Calculated properties

* rhombohedral ordered Mg0.2Cd0.8Se [#160]: DFT-PBEsol (remark: doubtful) mean electronic relative permittivity 7.187, mean lattice thermal conductivity at 300 K 5.954 W/(m K), lattice thermal conductivity across the c axis at 300 K 6.481 W/(m K), mean lattice thermal conductivity at 300 K with a single isotope of each element 6.085 W/(m K), long-wavelength refractive index (mean over directions) 2.681
* orthorhombic MgSr2P2 [#36]: DFT-PBEsol mean electronic relative permittivity 8.060, long-wavelength refractive index (mean over directions) 2.839
* AlGaP2O8 [C2]: DFT-PBEsol mean electronic relative permittivity 2.385, long-wavelength refractive index (mean over directions) 1.544
* triclinic ordered CaAs0.25P2.75 [#1], biaxial ε_∥ = -1%, (100) plane: DFT-PBEsol (remark: doubtful) mean electronic relative permittivity 12.56, long-wavelength refractive index (mean over directions) 3.544
* B3AsPSb [Cm]: DFT-r2SCAN (remark: doubtful) mean electronic relative permittivity 9.915, long-wavelength refractive index (mean over directions) 3.149
* SrZnOTe [P63mc], +0.75% biaxial strain in the (10-10) plane: r2SCAN+D3(BJ)-ATM mean electronic relative permittivity 5.436, long-wavelength refractive index (mean over directions) 2.332
* orthorhombic Al2PNbO8 [#65]: DFT-PBEsol (remark: doubtful) mean electronic relative permittivity 4.764, long-wavelength refractive index (mean over directions) 2.183
* Ga2AlPAs2 [I-4m2]: DFT-PBEsol (remark: doubtful) mean electronic relative permittivity 11.37, mean lattice thermal conductivity at 300 K 35.96 W/(m K), lattice thermal conductivity across the c axis at 300 K 39.74 W/(m K), mean lattice thermal conductivity at 300 K with a single isotope of each element 36.76 W/(m K), long-wavelength refractive index (mean over directions) 3.372
* orthorhombic AuKCsP [#40]: DFT-PBEsol (remark: doubtful) mean electronic relative permittivity 7.289, long-wavelength refractive index (mean over directions) 2.700
* CdS [P42/mnm], -2.4% uniaxial strain along [110]: r2SCAN+D4 mean electronic relative permittivity 5.188, long-wavelength refractive index (mean over directions) 2.278; vs expt.: unstrained CdS (P63mc): electronic permittivity 5.38, refractive index 2.44 (single crystal, at 633 nm, light polarisation listed as parallel, [100] acoustic wave)
* triclinic ordered Al2Se0.5S2.5 [#1]: DFT-PBEsol mean electronic relative permittivity 5.271, long-wavelength refractive index (mean over directions) 2.296
* monoclinic HgCsBrCl2 [#11]: DFT-r2SCAN mean electronic relative permittivity 2.631, long-wavelength refractive index (mean over directions) 1.622